Computed values

NO on Ru(0001) precovered with 1.3 ethylbenzene molecules per nm² (1.59 nm² cell, PhEt: ethylbenzene) was studied in r²SCAN+rVV10//rev-vdW-DF2 (remark: the same calculation in rev-vdW-DF2 missed its lab check on clean surfaces; the clean surface's cell may differ in width), where its adsorption energy difference from the bare surface (positive if weaker) equals -0.18 eV.